| compound | space group | system | method | remark | result |
|---|---|---|---|---|---|
| cubic carborundum | F4̄3m | Be substituting for Si at the Si-core Lomer edge dislocation, Burgers vector 1/2⟨110⟩, line along ⟨110⟩, glide plane (001), core structure: 5/7 ring, one defect per 12.3 Å of line | r2SCAN | the crystal between the cell's cores is strongly sheared | shortest interatomic distance from Be in the bulk crystal (charge state -1) 1.83 angstrom; q_Löwdin(Be), bulk, defect charge -1 1.49 e; local magnetic moment of Be in the bulk host, charge state -1 (Hirshfeld partitioning) 0.05 Bohr magnetons |
| gas-phase reaction SiBr₂(NH₂)₂ + NH₃ → SiBr(NH₂)₃ + HBr | - | - | r²SCAN-D4//ωB97X-D3(BJ) | the same calculation in ωB97M-V missed its lab check on activation energies; the saddle lies below the separated products; a lower saddle may exist | enthalpy of the singlet transition state relative to the separated reactants at 298 K -16.4 kJ mol⁻¹ |
| germanium | - | vacancy complexed with the fluorine interstitial, at the measured lattice, charge -1, spin 1, about Cs symmetry, nucleus: F with 1 Ge at 1.81 Å, part of the defect, 2.73 Å from the atom with the most spin | HSE06 | the ground state is unsure; probably depends on the cell's size; in a test radical the isotropic part was over 25% off the all-electron value | isotropic ¹⁹F hyperfine coupling constant 49.5 MHz; axial component b of the fluorine-19 hyperfine interaction (A∥ = a_iso + 2b) -8.85 MHz |
| Si dangling bond (backed by two O and one Si) with added Br near the interface of SiO2 on Si(001) (model 2) | - | 0.9 Å into the amorphous SiO2 from interface 1 | HSE06 | one site in one model; the defect moves or rebonds away from this site; the site was built around H, so may be tight; a lower structure may be missing; its depth differs with its charge; not checked against measurements | passivation reaction energy ΔEr (products minus reactants, Br₂ molecules as the atom reservoir, EF at mid-gap of Si) -1.23 eV; defect passivation energy with HBr as the reactant and 1/2 H₂ as the byproduct (Fermi energy at the center of the silicon bandgap, negative if exothermic) -0.69 eV |
| amorphous In-Ga-O with In:Ga = 2:1 | - | O atom (bonded to 2 In and 2 Ga; 3.97 Å from the defect) at an O vacancy holding one H (charge -1; as H on metal; the missing O was bonded to 2 In and 1 Ga; nearest metals Ga at 1.9 Å, In at 2.1 Å, In at 2.3 Å, In at 3.2 Å and Ga at 3.3 Å) | r2SCAN | not checked against measurements; a learned potential made the glass; metals trap two of the electrons, and in HSE06 such forms are almost never as stable as charge +1; without the cell's charged background, about 0.2 eV higher per unit of positive charge; with the core hole its sign may differ | O 1s BE shift (initial state only) vs. mean O BE of the defect-free film 0.39 eV; O 1s binding energy shift in the initial-state approximation, relative to the same atom without the defect -0.28 eV |
| reaction MoH2(EtCp)2* → MoH2(cyclo[C(CH2CH2)CHCHCHCH])(EtCp)* + H* on Mo(110) precovered with 9.1 O per nm² | - | 1.75 nm² cell | harmonic transition-state theory on rev-vdW-DF2 | this method missed its lab check on clean surfaces' barriers; may be too fast, as any rise to the separated fragments isn't counted | log10 of the reactive uptake coefficient at 300 °C, excluding site blocking by the layer 0.0 |
| gallium monophosphide | - | substitutional lithium impurity at the gallium site, net spin 1 μB at charge -1 and 0 μB at charge -2 | HISS | from an extrapolated curve; such values missed their lab check | E_rel (q = -1, from the q = -2 geometry) 0.27 eV; SHR in charge state -1, from the geometry of charge state -2 13 |
| monoclinic indium gallium zinc oxide | P2/m | substitutional hafnium impurity at the indium site complexed with the fluorine interstitial, with its cations ordered, on the In site with 6 O neighbours at a mean 2.19 Å, net spin 1 μB at charge +1 and 0 μB at charge 0, in a metastable form at charge +1 | DD-r²SCAN | - | (+/0) thermodynamic transition level above the valence band edge 0.96 eV; (+/0) thermodynamic transition level below the conduction band edge 3.13 eV |
| amorphous SiO2 with one OH group to six Si (modelled as Si36O75H6) | - | reaction Si-OH + HBr → Si-Br + H2O of one molecule with one Si-OH bond, at one 1.61 Å bond picked as typical, with the attacked Si bonded to 4 O, and the leaving O to 1 H and 1 Si at an angle of 121° to the bond | r²SCAN+rVV10 | the glass is a bond-switching model; the highest of 2 saddles; a higher saddle may lie on the way | calculated transition-state band gap at Γ 5.08 eV |
| HfO₂/SiO₂/Si₀.₇₅Ge₀.₂₅(001) (channel strained to Si) | - | Ge atom (bonded to 3 Si at 2.38 to 2.48 Å; 2.2 Å from the defect's centre; 3.2 Å into the Si0.75Ge0.25 from the Si0.75Ge0.25/SiO2 interface at the channel's upper face) at a Si vacancy (charge -1; spin moment 1 μB; 1.7 Å into the Si0.75Ge0.25 from the Si0.75Ge0.25/SiO2 interface at the channel's upper face) in a stack | PBEsol ΔSCF on HSE06 geometries | atoms' shifts narrowly missed their lab check; one small model of the interface; the alloy is an ordered stand-in; the mean of any spin-split line; atoms move off their sites | Ge 2p binding energy shift with respect to the same atom without the defect -0.86 eV |
| (2×1)-reconstructed Si(100) surface with each dimer atom capped by one H | - | N atom (in NO; bonded to O, and to 2 Si of the surface) of reacted NO (inserted into a surface Si-Si bond), coverage 0.85 per nm² | r²SCAN ΔSCF on r²SCAN+rVV10 geometries | not checked against measurements; other products may be lower | N 1s XPS shift due to initial-state effects, relative to N with 3 bonded H neighbors in NH₃ vapor 2.68 eV |
| hydroxylated monoclinic HfO2(001), with 7.6 bridging OH per nm² | - | surface Hf atom (bonded to 6 O, and to S of the adsorbate; 1.1 Å below the adsorbate-free surface's top heavy atom) beside intact adsorbed EtSH, coverage 0.95 per nm² | r²SCAN ΔSCF on r²SCAN+rVV10 geometries | its lab check passed, but had no case like this; less sure for a transition metal in a compound | Hf 4f7/2 BE shift from the substrate signal -0.06 eV; Hf 4f7/2 initial-state shift vs. the substrate line -0.18 eV; final-state (screening) contribution to the Hf 4f7/2 binding energy shift from the substrate line 0.12 eV |
| GeTe | R3m | polar rhombohedral structure, in tension along [10-11], other stresses relaxed | PBEsol | - | true tensile stress at 30% strain 3.37 GPa; true tensile stress at 32.5% strain 3.36 GPa; true tensile stress at 35% strain 3.35 GPa; true tensile stress at 37.5% strain 3.30 GPa |
| magnesium monoxide | - | substitutional rhenium impurity at the magnesium site, charge +1, spin 1, about D4h symmetry, nucleus: O with 1 Re at 2.06 Å and 5 Mg at 2.14 to 2.17 Å, 2.06 Å from the atom with the most spin, mean of 2 alike | r²SCAN on HSE06 geometries | - | ¹⁷O quadrupolar coupling constant CQ -2.58 MHz; ∫(ρ↑ − ρ↓) dV over the atom's Voronoi cell 0.128 electrons |
| CH₄ on GaN(0001) with 75% of the top-layer Ga atoms bonded to H | - | coverage 0.95 per nm², intact | ωB97M-V//r²SCAN+rVV10 | not checked against measurements; the slab has an unscreened polarization field | ΔE_ads (negative means binding) -0.41 eV |
| bare AlN(10-10) | - | C atom (in C2H6N; bonded to 3 H and N; C-N 1.46 Å) of reacted Sn(NMe2)4 (split into C4H12N2Sn (on Al and N), C2H6N (on Al and N) and C2H6N (on Al)), coverage 0.59 per nm² | r²SCAN+rVV10 | other products may be lower | length of the shortest carbon–hydrogen bond 1.09 angstrom; largest bond length d(C–H) 1.10 angstrom; height relative to the topmost heavy atom of the surface before adsorption 2.6 angstrom |
| MgF2(110) | - | ligand transfer F* + SiCl2(CH3)2 → Cl* + SiFCl(CH3)2, which hands Cl to a top Mg atom (originally bonded to 5 F), 1.58 nm² cell | ωB97M-V//r²SCAN+rVV10 | not checked against measurements | ΔE of the deepest bound state found vs. the separated reactants -1.50 eV |
| decomposition of surface-bound SiH₂Cl₂ to surface-bound SiHCl₂ and H on Si-terminated PtSi(011) (b < a < c) bearing an Pt precoverage of 17.7 per nm² | - | 1.58 nm² cell | r²SCAN+rVV10//rev-vdW-DF2 | not checked against measurements; an adsorbed state may be short-lived; it may split as it lands | ΔrE for separately adsorbed species -1.35 eV |
| monoclinic ZrO2 | P21/c | Nb on Zr's site next to interstitial H, charge +1, spin 1/2, about C1 symmetry, nucleus: Nb with 7 O at 2.05 to 2.21 Å and 1 H at 2.34 Å, part of the defect and with the most spin | r²SCAN on HSE06 geometries | transition-metal guests' couplings missed their lab check; the orbital term is left out, and may be large; in a test radical the isotropic part was over 25% off the all-electron value | dipolar ⁹³Nb hyperfine coupling T (A∥ = A_iso + 2T) -89.4 MHz |
| amorphous In-Zn-O with In:Zn = 2:1 | - | O atom (neighbours In at 2.12 Å (which has 5 O), In at 2.13 Å (5 O), In at 2.42 Å (5 O), In at 2.49 Å (6 O); 2.44 Å from the defect) at an O vacancy (charge +2; the missing O was bonded to 4 In; nearest metals In at 2.4 Å, In at 2.4 Å, In at 2.7 Å, In at 2.9 Å and Zn at 3.6 Å), 1 eV broadening, energy scale calibrated to ZnO's measured peak | LAK with a full core hole on r²SCAN geometries | such values missed their lab check; a learned potential made the glass | oxygen K-edge photoabsorption onset (defined by σ reaching 0.25 Mb) 530.72 eV; centroid energy of the O K-edge absorption spectrum between 528 and 548 eV 537.87 eV; E_peak (O K-edge XAS, peak 1 of 3) 532.2 eV; E_peak (O K-edge XAS, 2nd of 3 peaks) 537.6 eV; O K-edge XAS peak energy E_peak (3rd of 3) 544.7 eV |
| the gas-phase reaction Ru(C2H5)Cp(CO)2 + SiH3OH → Ru(OSiH3)Cp(CO)2 + C2H6 | - | second reactant: a molecular model of a lone silanol, in its smallest model; surface modeled: silica | ωB97M-V//ωB97X-D3(BJ) | - | transmission coefficient κ (Eckart tunneling, highest TS, 100 °C) 1.2; transmission coefficient κ (Eckart tunneling, highest TS, 200 °C) 1.1; transmission coefficient κ (Eckart tunneling, highest TS, 300 °C) 1.1; transmission coefficient κ (Eckart tunneling, highest TS, 400 °C) 1 |
| bare Pt(111) | - | ordered monolayer of the thiol C12H23F3S (R-SH → RS* + ½ H2, R = 12,12,12-trifluorododecyl), 3.75 molecules per nm², 1 per cell | BEEF-vdW on rev-vdW-DF2 geometries | this kind of calculation missed its lab check; such changes were mostly too negative | work-function modification Δϕ due to the coating -0.86 eV |
| amorphous In-Zn oxide (In:Zn = 5:1) | - | O atom (bonded to 3 In; 2.64 Å from the defect) at interstitial H (charge -1; as H on metal; nearest metals In at 1.8 Å, In at 1.9 Å, In at 3.0 Å, In at 3.5 Å and Zn at 3.6 Å) | r2SCAN | not checked against measurements; a learned potential made the glass; usually not the lowest form at this charge; without the cell's charged background, about 0.2 eV higher per unit of positive charge; with the core hole its sign may differ | O 1s BE shift (initial state only) vs. mean O BE of the defect-free film -0.47 eV; O 1s binding energy shift in the initial-state approximation, relative to the same atom without the defect -0.10 eV |
| initially bare TiN(100), then modified (N replaced by 3 Cl: 5.6 per nm²) | - | recoil ejection of TiCl3 from the surface, kick along the outward normal to the group TiCl3 as a whole, which has 2 Ti-Cl bonds to the surface and whose Ti lies 1.39 Å below the highest atom, 0.71 nm² cell at 0 K, one trajectory after a recoil of 0.7788 eV, the departing fragment being the kicked atoms with any ligands that hung on them, less any that have broken away | r²SCAN molecular dynamics | may be off, as the trajectory didn't conserve energy well | highest inward force on the departing fragment 1.57 eV/Å; rise of the departing fragment at the maximum attractive force 0.36 angstrom |
| amorphous phase of GeSe | - | reaction Ge-Ge + HCl → Ge-Cl + H-Ge of one molecule with one Ge-Ge bond, at one 2.59 Å bond picked for a low product, with the attacked Ge bonded to 2 Se and 1 Ge, and the leaving Ge to 3 Se and 1 Ge at angles of 107°, 116° and 122° to the bond, in the product | r²SCAN+rVV10 | a learned potential made the glass; the molecule splits at another bond first | Bader atomic charge Q of the attacked germanium centre 0.82 e; Bader charge on the leaving Ge atom 1.07 e; Bader charge of the molecule-derived Cl -0.60 e; Bader effective charge of the H atom that undergoes transfer -0.28 e |
| O at an interstitial site in amorphous In-Ga-Zn oxide (In:Ga:Zn = 2:3:1 at. ratio) | - | at a site where it rests at charge 0 as a peroxide ion, with O bonded to Ga at 1.90 Å, In at 2.16 Å, and O bonded to Ga at 1.94 Å, Zn at 2.18 Å | HSE06 | a learned potential made the glass; not checked against measurements, and a related check on crystals missed; the RPA puts such levels lower in energy; one site in one model; includes a lasting rearrangement of the glass | (0/2−) thermodynamic transition level below the conduction band edge 1.38 eV |
| hexagonal tantalum(III) nitride | P6̄m2 | V impurity, rich limits set by the pure elements or spontaneous vacancies, ignoring other compounds | r2SCAN | not checked against measurements | equilibrium Ea for interstitial diffusion from the ground-state site, Ta-rich 12.32 eV; equilibrium Ea for interstitial diffusion from the ground-state site, N-rich 14.97 eV |
| orthorhombic-phase Hf₀.₅Zr₀.₅O₂ with TiN(111) top and bottom electrodes | - | O atom (bonded to 2 Hf at 2.03 to 2.05 Å and 1 Zr at 2.23 Å; 2.8 Å from the defect's centre; 4.2 Å into the orthorhombic Hf0.5Zr0.5O2 from the electrode's outer plane that the polarization points towards) at Al on Zr's site (2.8 Å into the orthorhombic Hf0.5Zr0.5O2 from the electrode's outer plane that the polarization points towards) in a stack | LAK ΔSCF on r²SCAN geometries | atoms' shifts narrowly missed their lab check; one small model of the interface; the stack's own moments are left out; the oxide's binding energies are probably too high | Fermi-level-referenced O 1s binding energy (calibrated with one measured line) 531.13 eV |
| sinoite (disilicon dinitride oxide) | - | substitutional carbon impurity at the nitrogen site, net spin 0 μB at charge +1 and 1 μB at charge 0 | DD-r²SCAN | such values missed their lab check | emission FWHM at 0 K for electron capture in charge state +1 0.64 eV |
| amorphous phase of MgAl₂O₄ | - | one Kr atom, at one cell's lowest site, centred 2.31 Å from the nearest atom of the undisturbed glass, closest contact Kr to Mg 2.60 Å | PBE0-D3(BJ) on r²SCAN+rVV10 geometries | not checked against measurements; a learned potential made the glass; bonds of the glass change | insertion energy (from the gas phase, negative when bound) 1.11 eV |
| clean Pd(111) surface after uptake of 1.3 O atoms/nm² | - | reaction O(g) → O(surface), 0.79 nm² cell | rev-vdW-DF2//r²SCAN+rVV10 | r2SCAN+rVV10 missed its lab check; its electronic state is in doubt; r2SCAN+rVV10's magnetism here may be an artefact | average reaction energy from zero to this coverage -4.48 eV |
| zinc-blende ZnS | F-43m | interstitial Ge, in the lowest form on its migration path | PBEsol | a rival form or path lies close; not checked against measurements | lowest eigenvalue of the elastic dipole tensor in charge state 0 (positive for lattice expansion) 12.8 eV; middle principal value of the elastic dipole tensor Pij at q = 0 (positive = expands the crystal) 12.8 eV; maximum eigenvalue of the elastic dipole tensor Pij for q = 0 (positive = expansive) 18.5 eV |